First-principles data

1. yttrium nitride (Y11N13) (P4/mmm): DFT (r2SCAN) formation energy per atom -1.74 eV/atom
2. Si2TeO7 (P-31c): r²SCAN+U formation energy per atom -2.27 eV/atom
3. sodium copper phosphide (Na2CuP) (Cmcm): DFT (r2SCAN) formation energy per atom -0.48 eV/atom
4. intermetallic ZrSn2 (Cmcm): hybrid DFT (HSE06) formation energy per atom -0.45 eV/atom
5. intermetallic Zr2Fe3Ni (P-43m): DFT (r2SCAN) formation energy per atom -0.21 eV/atom
6. calcium yttrium germanide (Ca5YGe3) (Cccm): DFT (r2SCAN) formation energy per atom -0.70 eV/atom
7. sulvanite-type Cu3TaS4 (P-43m): hybrid DFT (HSE06) formation energy per atom -0.76 eV/atom
8. thallium copper zinc sulfide (TlCuZn14S16) (P3m1): r²SCANh formation energy per atom -0.92 eV/atom
9. Sr2C13O2 (P321): r²SCAN+rVV10 formation energy per atom -0.61 eV/atom
10. barium iridium niobium oxide (Ba2IrNbO6) (P6_3mc): hybrid DFT (HSE06) formation energy per atom -2.45 eV/atom
11. KBa7Sb3Te3 (R3): r²SCAN+rVV10 formation energy per atom -1.60 eV/atom
12. potassium indium iridium oxide (K15In7Ir8O30) (C2/m): DFT (r2SCAN) formation energy per atom -1.44 eV/atom
13. hafnium tungsten oxide (HfW2O6) (P2_1/c): DFT (r2SCAN) formation energy per atom -2.63 eV/atom
14. Cu2B2O5 (P-1): hybrid DFT (HSE06) formation energy per atom -1.69 eV/atom
15. BaHo3(OH)10F·H2O (P1): DFT (r2SCAN) formation energy per atom -2.06 eV/atom
16. lithium magnesium aluminum telluride (LiMg15Al2Te18) (P-1): DFT (r2SCAN) formation energy per atom -0.97 eV/atom
17. BiAsO3 (P212121): DFT (r2SCAN) formation energy per atom -1.29 eV/atom
18. intermetallic KThPt4 (P6/mmm): DFT (r2SCAN) formation energy per atom -0.72 eV/atom
19. Cu2MgI4 (I-42m): r²SCAN+rVV10 formation energy per atom -0.58 eV/atom
20. Sr7O(AsO4)4 (R-3m): DFT (r2SCAN) formation energy per atom -2.48 eV/atom
21. cesium sodium cadmium telluride (Cs3NaCd4Te6) (F222): r²SCAN+rVV10 formation energy per atom -0.90 eV/atom
22. BaRh2Zn2 (I4/mmm): DFT (r2SCAN) formation energy per atom -0.30 eV/atom
23. TlSc3O5 (Pnma): hybrid DFT (HSE06) formation energy per atom -3.12 eV/atom
24. Ba32OTe31 (R3m): r²SCAN+rVV10 formation energy per atom -2.11 eV/atom
25. lithium perrhenate (P-1): DFT (r2SCAN) formation energy per atom -2.00 eV/atom; vs experimental value: LiReO4 (phase not stated): formation enthalpy = -1060.4 kJ/mol (298.15 K)
26. strontium bismuth sulfide (SrBi4S7) (Cm): r²SCAN+rVV10 formation energy per atom -0.77 eV/atom
27. yttrium technetium oxide (Y2TcO5) (I4/m): DFT (r2SCAN) formation energy per atom -3.03 eV/atom
28. lithium lanthanum orthosilicate (Pnma): DFT (r2SCAN) formation energy per atom -3.15 eV/atom
29. hafnium iron phosphide (HfFeP6) (C2/m): DFT (r2SCAN) formation energy per atom -0.30 eV/atom
30. barium strontium indium selenide (Ba2SrIn2Se6) (C2/m): r²SCAN+rVV10 formation energy per atom -1.58 eV/atom
31. Ag15InAl16Te8S24 (P1): HSEsol formation energy per atom -0.76 eV/atom
32. Ti3CN (P3_112): DFT (r2SCAN) formation energy per atom -1.32 eV/atom